Calculated properties

Compound & Symmetry & Case & Theory & Remark & Result \\
\hline
TaMo5Pt2 & P-4m2 & - & r²SCAN+rVV10 & - & N(E) within ~0.2 eV of E$_F$ 1.013 states/eV per atom \\
hexagonal tantalum ruthenium nitride Ta$_2$RuN$_3$ & P-62m, #189 & - & r²SCAN+SOC & - & N(E) within ~0.2 eV of E$_F$ 0.338 states/eV per atom; Drude ħω_p (rms average over x, y and z) 4.056 eV; basal-plane Drude plasma energy ħω_p 3.252 eV; ħω_p,c 5.310 eV; direction-averaged ρλ 14.88 10⁻¹⁶ Ω m²; ρλ perpendicular to the c-axis 20.85 10⁻¹⁶ Ω m² \\
WTa3 & P4/mmm & on the lattice of WMo3 & PBEsol & - & N(E) within ~0.2 eV of E$_F$ 0.887 states/eV per atom; average electron speed at the Fermi level 6.609 10⁵ m/s; Drude ħω_p (rms average over x, y and z) 9.286 eV; basal-plane Drude plasma energy ħω_p 9.308 eV; ħω_p,c 9.241 eV; direction-averaged ρλ 4.622 10⁻¹⁶ Ω m² \\
LiTlGe & F-43m & - & SCAN & - & N(E) within ~0.2 eV of E$_F$ 0.113 states/eV per atom \\
cubic SrIr$_2$ intermetallic & Fd-3m, #227 & (001) biaxial strain, ε = +3% & PBEsol & - & N(E) within ~0.2 eV of E$_F$ 1.089 states/eV per atom; Drude ħω_p (rms average over x, y and z) 3.311 eV; basal-plane Drude plasma energy ħω_p 3.182 eV; ħω_p,c 3.556 eV; direction-averaged ρλ 13.99 10⁻¹⁶ Ω m²; ρλ perpendicular to the c-axis 15.54 10⁻¹⁶ Ω m² \\
tetragonal tantalum tungsten nitride TaWN & P4/nmm, #129 & - & r2SCAN & - & N(E) within ~0.2 eV of E$_F$ 0.242 states/eV per atom \\
PdGa & P213 & - & optB88-vdW & - & N(E) within ~0.2 eV of E$_F$ 0.268 states/eV per atom \\
Cu3Ni & P-6m2 & - & LDA & - & N(E) within ~0.2 eV of E$_F$ 0.512 states/eV per atom; average electron speed at the Fermi level 5.404 10⁵ m/s \\
AuCu3-type YIn3 & Pm-3m & -1.5% biaxial strain in the (001) plane & LDA & - & N(E) within ~0.2 eV of E$_F$ 0.436 states/eV per atom; E$_{strained}$ − E$_{unstrained}$ 5.066 meV atom⁻¹; mean in-plane normal stress in the tension-positive convention -2.280 GPa \\
hexagonal AuPd$_2$Sn intermetallic & P-6m2, #187 & - & vdW-DF-cx & doubtful: it relaxed to a cell whose proportions differ from the given one's by over 8% & N(E) within ~0.2 eV of E$_F$ 0.362 states/eV per atom; average electron speed at the Fermi level 6.389 10⁵ m/s \\
antiperovskite Ti$_3$AlC & - & - & LDA & - & N(E) within ~0.2 eV of E$_F$ 0.601 states/eV per atom \\
CrB-type NbB & - & - & PBE & - & N(E) within ~0.2 eV of E$_F$ 0.237 states/eV per atom; average electron speed at the Fermi level 5.887 10⁵ m/s \\
shandite-type Ni$_3$Pb$_2$Se$_2$ & - & - & LDA (VWN) & - & N(E) within ~0.2 eV of E$_F$ 0.613 states/eV per atom \\
tetragonal LaRh$_2$B$_2$C & I4/mmm, #139 & in the unit cell of LaNi$_2$B$_2$C & PBEsol & - & N(E) within ~0.2 eV of E$_F$ 0.331 states/eV per atom; Drude ħω_p (rms average over x, y and z) 4.789 eV; basal-plane Drude plasma energy ħω_p 4.918 eV; ħω_p,c 4.520 eV; direction-averaged ρλ 12.57 10⁻¹⁶ Ω m²; ρλ perpendicular to the c-axis 12.03 10⁻¹⁶ Ω m² \\
C54-TiSi$_2$ & - & uniaxial [010] strain of +1.5%, laterally clamped & LDA & - & N(E) within ~0.2 eV of E$_F$ 0.358 states/eV per atom; E$_{strained}$ − E$_{unstrained}$ 3.148 meV atom⁻¹; σ (uniaxial, tension positive) 4.800 GPa \\
WRu2Al & Fm-3m & - & PBE & - & N(E) within ~0.2 eV of E$_F$ 1.040 states/eV per atom; average electron speed at the Fermi level 2.434 10⁵ m/s \\
NiAs-type PtSb & P63/mmc & - & revPBE & - & N(E) within ~0.2 eV of E$_F$ 0.448 states/eV per atom; average electron speed at the Fermi level 7.652 10⁵ m/s \\
rhombohedral InVNAs & R3m, #160 & - & r2SCAN & doubtful & N(E) within ~0.2 eV of E$_F$ 0.773 states/eV per atom; average electron speed at the Fermi level 3.809 10⁵ m/s \\
B2 ScAg & Pm-3m, #221 & external pressure of 7.5 GPa & r2SCAN & - & N(E) within ~0.2 eV of E$_F$ 0.677 states/eV per atom; average electron speed at the Fermi level 5.383 10⁵ m/s; Drude ħω_p (rms average over x, y and z) 5.564 eV; direction-averaged ρλ 9.537 10⁻¹⁶ Ω m² \\
hexagonal tantalum tungsten nitride Ta$_2$WN$_3$ & P-62m, #189 & - & PBE & - & N(E) within ~0.2 eV of E$_F$ 0.494 states/eV per atom \\
hcp Cd & - & external pressure of 4 GPa & MS2 & doubtful: the cell's symmetry or starting geometry may have kept it from a lower structure & N(E) within ~0.2 eV of E$_F$ 0.281 states/eV per atom; average electron speed at the Fermi level 11.43 10⁵ m/s \\
hexagonal LaCu$_2$ intermetallic & P6/mmm, #191 & under uniaxial strain of +2.4% in the [0001] direction & LDA & - & N(E) within ~0.2 eV of E$_F$ 0.583 states/eV per atom; average electron speed at the Fermi level 5.611 10⁵ m/s; E$_{strained}$ − E$_{unstrained}$ 2.007 meV atom⁻¹; σ (uniaxial, tension positive) 1.292 GPa \\
Ba2N & R-3m & -1.2% biaxial strain in the (0001) plane & PBE & - & N(E) within ~0.2 eV of E$_F$ 0.636 states/eV per atom; average electron speed at the Fermi level 2.793 10⁵ m/s \\
A15 Ta$_3$Au & - & - & LDA & - & N(E) within ~0.2 eV of E$_F$ 1.379 states/eV per atom \\
trigonal Ru$_2$Pt intermetallic & P-3m1, #164 & - & r²SCAN+rVV10 & - & N(E) within ~0.2 eV of E$_F$ 0.999 states/eV per atom; average electron speed at the Fermi level 5.401 10⁵ m/s \\
TaVN & P3m1 & on the lattice of TaVC & PBEsol & - & N(E) within ~0.2 eV of E$_F$ 0.487 states/eV per atom; average electron speed at the Fermi level 4.617 10⁵ m/s; Drude ħω_p (rms average over x, y and z) 5.064 eV; basal-plane Drude plasma energy ħω_p 4.923 eV; ħω_p,c 5.333 eV; direction-averaged ρλ 10.08 10⁻¹⁶ Ω m² \\
L10 TiAl & - & under uniaxial strain of +1% in the [110] direction & RPBE & - & N(E) within ~0.2 eV of E$_F$ 0.919 states/eV per atom; average electron speed at the Fermi level 3.654 10⁵ m/s; Drude ħω_p (rms average over x, y and z) 4.765 eV; direction-averaged ρλ 8.995 10⁻¹⁶ Ω m²; E$_{strained}$ − E$_{unstrained}$ 0.606 meV atom⁻¹; σ (uniaxial, tension positive) 1.227 GPa \\
tetragonal titanium niobium carbide TiNbC$_2$ & P4/mmm, #123 & - & WC & - & N(E) within ~0.2 eV of E$_F$ 0.317 states/eV per atom; average electron speed at the Fermi level 6.428 10⁵ m/s \\
tetragonal MoTaW$_2$ intermetallic & P4mm, #99 & - & PBEsol & - & N(E) within ~0.2 eV of E$_F$ 0.421 states/eV per atom; average electron speed at the Fermi level 7.520 10⁵ m/s; Voigt–Reuss–Hill shear modulus 128.3 GPa; Hill-averaged Young's modulus 334.4 GPa; elastic stiffness coefficient c$_{11}$ 486.4 GPa; elastic stiffness coefficient c$_{12}$ 184.2 GPa \\
L21 ZrPd$_2$Al & - & - & PBEsol & - & N(E) within ~0.2 eV of E$_F$ 0.668 states/eV per atom; average electron speed at the Fermi level 4.287 10⁵ m/s \\
tetragonal NbRe$_2$ intermetallic & I4/mmm, #139 & - & rev-vdW-DF2 & - & N(E) within ~0.2 eV of E$_F$ 0.789 states/eV per atom; average electron speed at the Fermi level 6.241 10⁵ m/s \\
cubic TaW$_3$ intermetallic & Pm-3m, #221 & - & r2SCAN & - & N(E) within ~0.2 eV of E$_F$ 1.284 states/eV per atom; average electron speed at the Fermi level 3.623 10⁵ m/s \\